Simulation summary

Within GGA-PBEsol, the (010) surface of Cu2NiO3 (Pmmn) (9.3 Å film) (remark: not the ground state) is found to have a mean distance to the closest neighbouring atom of 1.949 Å, a film thickness t from the outermost nuclear positions of 7.456 Å and a closest atom–atom distance of 1.919 Å.
MoPt2Se4STe (P1) was studied in rev-vdW-DF2, where its V/N equals 22.5 Å^3/atom.
Within PBEsol+DMFT, delafossite PdCoO2 is found to have a largest long-lived d-shell local moment in the paramagnetic state of 0.087 μB and a largest equal-time local magnetic moment of any d shell of 1.031 μB.
Within optB88-vdW, the (001) surface of RhGe (Pnma) (12.9 Å film) (remark: doubtful: it includes the strain energy of another functional's geometry) is found to have a specific surface energy of 1.68 J/m^2.
Neutral copper on the sulfur site (Cu(S)) in BaCu3S3 (Pm-3n) (28-atom supercell, elemental reference states) was studied in MACE-MPA-0 (machine-learned potential), where its formation energy equals 2.27 eV.
Within GGA-PBEsol, the neutral tantalum vacancy (V(Ta)) in TaFe4Au (F-43m) (supercell size: 24 atoms) is found to have an electronic density of states near the Fermi level (within about 0.4 eV) of 0.865 states/eV per atom, a spin polarization around the Fermi energy of -17.13 %, a cell spin magnetic moment of 28.57 μB and a largest single-site spin moment (m_max) of 1.922 μB.
Co substituting for Mn in Mn3Pt (Pm-3m) (1 in 24) was studied in GGA-PBEsol (remark: doubtful), where its electronic density of states near the Fermi level (within about 0.4 eV) equals 0.881 states/eV per atom, its spin polarization around the Fermi energy equals 1.23 % and its largest single-site spin moment (m_max) equals 2.667 μB.
A neutral Rh-on-Ga antisite in RhPt2Ga2 (P-3m1) (45-atom cell) was studied in GGA-PBEsol, where its electronic density of states near the Fermi level (within about 0.4 eV) equals 0.404 states/eV per atom.
B2 TmAu was studied in GGA-PBEsol, where its total magnetic moment per atom equals 0.65 Bohr magnetons per atom.
Nb5Al3 (I4/mcm) was studied in OFR2 (remark: doubtful: it includes the strain energy of another functional's geometry), where its formation energy per atom equals -0.28 eV per atom.
Within GGA-PBEsol, gallium replacing zinc (Ga(Zn)) in TiNbZn4 (F-43m) (1 out of 16) is found to have an electronic density of states near the Fermi level (within about 0.4 eV) of 0.919 states/eV per atom.
The (11-20) surface of CsYbS2 (R-3m) (7.9 Å film) was studied in HSE06 (remark: doubtful: two programs disagree under PBEsol; 4f levels left out), where its computed electronic band gap equals 3.40 eV.
Within r²SCAN+rVV10, MnZn2WO6 (R3) (remark: not the ground state) is found to have a largest single-site spin moment (m_max) of 4.290 μB.
Ba3Zn2P4(010) (C2/m) (6.5 Å slab) was studied in HSE03 (remark: doubtful: the cells may differ in a second way, such as a distortion that only some of them made, so their differences needn't come from the stated change), where its E_vac − E_VBM equals 2.92 eV.
Sc6Sb5Se (C2/m) was studied in r²SCAN, where its computed electronic band gap equals 0.00 eV.
In2ZnN (Cmcm) was studied in r²SCAN, where its V/N equals 16.9 Å^3/atom.
Within HSE06, ZrTiGe4O12 (C2) is found to have a computed largest gap near EF of 5.380 eV and a computed E_gap (HOMO-LUMO) of 5.380 eV.
Within BEEF-vdW, a neutral Ba-on-Cu antisite in Ba3Cu3Si2 (R-3m) (32-atom cell, from the pure elements) (remark: doubtful: it includes the strain energy of another functional's geometry) is found to have a formation energy of 2.56 eV.
Within HISS, a sheet of In8TeS2Se5 is found to have a computed largest gap near EF of 2.593 eV and a computed E_gap (HOMO-LUMO) of 2.593 eV.
Within HSE06+D3(BJ), phosphorus replacing sulfur (P(S)) (site 3 of 3) in Ti2Pt2S3Se5 (Pm) (1 out of 6) is found to have an electronic density of states near the Fermi level (within about 0.4 eV) of 0.177 states/eV per atom.
Within r²SCAN, VAl12(001) (Im-3) (3.8 Å slab) (remark: doubtful) is found to have a spin polarization around the Fermi energy of 16.33 %.
A (0001)-cut slab of NbNi3 (thickness ~13 Å, Ta replacing the outermost Nb atoms) was studied in GGA-PBEsol, where its WF equals 5.08 eV.
Gold replacing copper (Au(Cu)) in Ba2CuO4 (I4/mmm) (1 out of 5) was studied in GGA-PBEsol, where its substitution energy E_sub equals 0.42 eV.
HfTi2Ru4Al (Pmmm) was studied in LDA (remark: doubtful: it includes the strain energy of another functional's geometry), where its formation energy per atom equals -0.72 eV per atom.